{"formula": "hydroxylated monoclinic HfO2(-111) surface (2.3 terminal OH/nm², 2.3 bridging OH/nm²)", "case": "N atom (bonded to 2 C and Si, and to Hf of the surface) of intact adsorbed SiH3(NEt2), coverage 0.76 per nm²", "xc": "PBEsol ΔSCF on r2SCAN+rVV10 geometries", "remark": "its lab check passed, but had no case like this", "N 1s BE (vs. E_vac of the adsorbate-free surface, one-point calibration to experiment) [eV]": 403.17}
{"formula": "bare β-Si3N4(10-10)", "case": "surface N atom (bonded to 3 Si; 2.0 Å below the adsorbate-free surface's top heavy atom) beside reacted GaMe3 (split into CH3Ga (on N) and 2 × CH3 (on Si)), coverage 0.76 per nm²", "xc": "PBEsol ΔSCF on r2SCAN+rVV10 geometries", "remark": "its lab check passed, but had no case like this; other products may be lower", "N 1s BE (vs. E_vac of the adsorbate-free surface, one-point calibration to experiment) [eV]": 403.51, "N 1s core-level shift with respect to the substrate line [eV]": -0.15}
{"formula": "α-cristobalite SiO2(101) with 4.9 Q³ silanols/nm²", "case": "N atom (in C8H21HfN2S; bonded to 2 C and Hf; one of 2 alike) of the adsorbed product of the step O-Hf(NEt2)3* + H2S → O-Hf(NEt2)2(SH)* + HNEt2 (earlier: Hf(NEt2)4 binds at O-H and loses NEt2 as HNEt2), coverage 0.61 per nm²", "xc": "PBEsol ΔSCF on r2SCAN+rVV10 geometries", "remark": "its lab check passed, but had no case like this; the product may have lower forms", "N 1s BE (vs. E_vac of the adsorbate-free surface, one-point calibration to experiment) [eV]": 402.80}
{"formula": "cubic (zinc-blende) ZnS(110) with a 1:1 H2S:top-layer Zn ratio, one third of the H2S split to SH + H", "case": "N atom (in C2H8N, which has no bond to the surface; bonded to 2 H and 2 C; donating 2 H bonds to S) of reacted HNMe2 (turned into C2H8N (with H from the slab, with no bond to the surface)), coverage 0.82 per nm²", "xc": "HSE06 ΔSCF on r2SCAN+rVV10 geometries", "remark": "its lab check passed, but had no case like this; the surface is metastable, as it has a lower form; other products may be lower", "N 1s BE (vs. E_vac of the adsorbate-free surface, one-point calibration to experiment) [eV]": 406.83}